{"compound": "orthorhombic CaVO3", "system": "Bi on the Ca site, 1 out of 8", "method": "GAM", "remark": "doubtful: it includes the strain energy of another functional's geometry", "substitution energy [eV]": 3.60}
{"compound": "Ta10Ga6N", "space_group": "P-31m", "system": "Cd substituting for Ga, 1 in 12", "method": "PET-OMAD-S (machine-learned potential)", "substitution energy [eV]": 1.97}